Simulation summary

We ran r2SCAN on diffusion of the pair of substitutional Cl and a vacancy on Ni sites along the coincidence interface of NiAl(110) with Si-terminated 3C-SiC(111) (10:14 heterointerface supercell, azimuthal angle 10.9°, misfit strain of 1.4% and -0.6% accommodated in SiC) (remark: this method missed its lab check; an idealized interface; a path might leave an antisite behind) and found that its E_m along [001] is 3.60 eV, its E_m along [1-10] is 3.34 eV, its lowest-direction migration energy relative to bulk is 0.31 eV and its migration barrier in the easiest direction minus the bulk's, plus the segregation energy is -2.47 eV. We ran r²SCAN+rVV10//rev-vdW-DF2 on the reaction Al(N(CH3)2)3* → Al(N(CH3)2)2* + N(CH3)2* on Al-terminated θ-CuAl2(001) precovered with 2.2 Me-amd per nm² (1.83 nm² cell, Me-amd: N,N'-dimethylacetamidinate) (remark: the same calculation in rev-vdW-DF2 missed its lab check on clean surfaces' barriers; the layer rearranges into a higher form than its reference, and a lower one may exist; the layer has a lower arrangement that the search missed) and found that its E_a from the adsorbed reactant is 1.38 eV.